{"formula": "K8Sn3SiO12", "sg": "Pm, no. 6", "xc": "DFT-LDA", "remark": "doubtful: the cell and its end members may not have kept one structure", "energy of mixing from K2SnO3 and K2SiO3 in the Pnma structure [meV/atom]": 30.23}